DFT results

gaseous RuOF2⁺, quartet, cation of: difluorooxoruthenium by r²SCAN-D4//ωB97X-D3(BJ) (remark: a ground state's spin is unsure) => change in electronic energy from quartet to doublet 0.14 eV
gaseous RuCl(OH)⁺, quartet, cation of: chloro(hydroxo)ruthenium by r²SCAN-D4//ωB97X-D3(BJ) (remark: the doublet is spin-contaminated, so the true gap may differ much) => change in electronic energy from quartet to doublet 0.44 eV
gaseous FeF2(CO)2⁻, quartet, anion of: dicarbonyldifluoroiron by ωB97M-V//ωB97X-D3(BJ) (remark: a ground state's spin is unsure; spin-contaminated) => change in electronic energy from quartet to doublet 0.35 eV
gaseous Rh(MeCp)⁻, quartet, anion of: (methylcyclopentadienyl)rhodium by ωB97M-V//ωB97X-D3(BJ) (remark: the doublet is spin-contaminated, so the true gap may differ much) => change in electronic energy from quartet to doublet 0.25 eV
gaseous PtF4⁺, quartet, cation of: platinum tetrafluoride by r²SCAN-D4//ωB97X-D3(BJ) (remark: the doublet is spin-contaminated, so the true gap may differ much) => change in electronic energy from quartet to doublet 0.35 eV
gaseous WF2⁻, quartet, anion of: tungsten difluoride by B2GP-PLYP-D3(BJ)//ωB97X-D3(BJ) (remark: the doublet is spin-contaminated, so the true gap may differ much; a ground state's spin is unsure) => change in electronic energy from quartet to doublet 0.18 eV
gaseous Co(EtCp)⁺, quartet, cation of: (ethylcyclopentadienyl)cobalt by r²SCAN-D4//ωB97X-D3(BJ) (remark: the doublet is spin-contaminated, so the true gap may differ much) => change in electronic energy from quartet to doublet 0.07 eV
gaseous ReMe3⁻, quartet, anion of: trimethylrhenium by PBE0-D3(BJ)//ωB97X-D3(BJ) => change in electronic energy from quartet to doublet 0.29 eV
gaseous RhHCl2⁺, quartet, rearranged, cation of: dichlorohydridorhodium by ωB97M-V//ωB97X-D3(BJ) => change in electronic energy from quartet to doublet 0.20 eV
gaseous CoCp(CO)⁺, quartet, cation of: carbonyl(cyclopentadienyl)cobalt by r²SCAN-D4//ωB97X-D3(BJ) (remark: the doublet is spin-contaminated, so the true gap may differ much; a ground state's spin is unsure) => change in electronic energy from quartet to doublet -0.11 eV
gaseous CoBr(CO)2⁺, quartet, cation of: bromodicarbonylcobalt by PBE0-D3(BJ)//ωB97X-D3(BJ) => change in electronic energy from quartet to doublet 0.38 eV
gaseous OsBr3, name: osmium tribromide by B2GP-PLYP-D3(BJ)//ωB97X-D3(BJ) (remark: the doublet is spin-contaminated, so the true gap may differ much) => change in electronic energy from quartet to doublet 0.61 eV
gaseous Fe(PF3)2⁻, quartet, anion of: bis(trifluorophosphine)iron by B2GP-PLYP-D3(BJ)//ωB97X-D3(BJ) (remark: the doublet is spin-contaminated, so the true gap may differ much; spin-contaminated) => change in electronic energy from quartet to doublet 0.29 eV
gaseous WBr4⁻, quartet, anion of: tungsten tetrabromide by ωB97M-V//ωB97X-D3(BJ) (remark: the doublet is spin-contaminated, so the true gap may differ much) => change in electronic energy from quartet to doublet 0.39 eV
gaseous FeF(CO)3, name: tricarbonylfluoroiron by ωB97M-V//ωB97X-D3(BJ) (remark: a ground state's spin is unsure) => change in electronic energy from quartet to doublet 0.16 eV
gaseous TaEt⁺, quartet, rearranged, cation of: ethyltantalum by r²SCAN-D4//ωB97X-D3(BJ) (remark: the doublet is spin-contaminated, so the true gap may differ much) => change in electronic energy from quartet to doublet 0.31 eV